| formula | symmetry | method | bulk elastic modulus [GPa] |
|---|---|---|---|
| C15 Pt2Ca | - | r2SCAN | 148 |
| cubic USc6N8 | Fm-3m | r2SCAN | 177 |
| orthorhombic PdPt2Si | Pnma | r2SCAN | 207 |
| rhombohedral Ir2Co | R-3m | r2SCAN | 313 |
| Ra2Ba2O(O2)3 | Pmma | r2SCAN+rVV10 | 64 |
| ErLuNi | Pnma | r2SCAN | 69 |
| hexagonal CoScSi | P-62m | r2SCAN | 123 |
| trigonal La2PF2 | P-3m1 | r2SCAN | 86 |
| Mn2Ti2F15 | P21 | r2SCAN+U+rVV10 | 23 |
| trigonal Zr6ScMgLi13N14 | P3 | r2SCAN | 140 |
| MgCoPt2 | P4/mmm | r2SCAN | 170 |
| trigonal Zr3Hf6CsN12 | P-31m | r2SCAN | 67 |